With GGA-PBEsol, we obtain for a (100) slab of CoReB (thickness ≈ 8 Å) a workfunction of 5.39 eV.